Simulation summary

In the lab, TiO2 (phase not stated) shows a formation enthalpy of -944 kJ/mol, or -3.261 eV/atom (298 K). rev-vdW-DF2 predicts that TiO2 in Pmmn has a heat of formation of -3.17 eV/atom.
DD-r²SCANH with spin-orbit coupling gives 2H-MoS2 in P63/mmc a calculated bandgap of 1.41 eV.
TASK predicts that LiCsCl2 in P4/nmm, No. 129 has a calculated TASK band gap indirectness (E_dir − Eg) of 0.17 eV.
DFT-r2SCAN predicts that Pb2RbCsF6 in Pmc21, No. 26 has a mean atomic volume of 21.4 Å³ per atom.
DFT-r2SCAN gives PdSc3 in Pnma, No. 62 a D_calc of 4.60 g/cc, a crystal binding energy relative to isolated atoms of 4.51 eV/atom and a DOS(EF) of 1.182 per eV per atom.
r²SCAN+rVV10 predicts that the (0001) surface of CaI2 in R-3m has a VBM depth below vacuum of 7.00 eV.
r²SCAN+rVV10 gives the (331) surface of Y2IrSn in Fm-3m a work function Φ of 3.81 eV.
HSE (33% exact exchange) defect energies in mass action gives a crystal of GaAs grown at anion share 1 and a temperature of 800 °C, with zinc doping of 10^17.65 per cm³ a common logarithm of the number of holes per cubic centimeter of 17.53, a log₁₀ of the solute saturation concentration in cm⁻³ of 19.50 and a supersaturation Δμ of -0.768 eV.